- SiH2(NHtBu)2 adsorbed on bare rutile TiO2(110), coverage 0.65 per nm², reacted: its Si on 1 O, rearranged, and in the adsorbate 1 Si-H bond opened and 1 N-H bond formed: RPBE-D3//r²SCAN+rVV10 (remark: not checked against measurements; electrons probably enter the slab's conduction band, so it's sensitive to the cell and method; depends on the slab's thickness; other products may be lower) reactive adsorption energy from the gas (negative if exothermic) -2.49 eV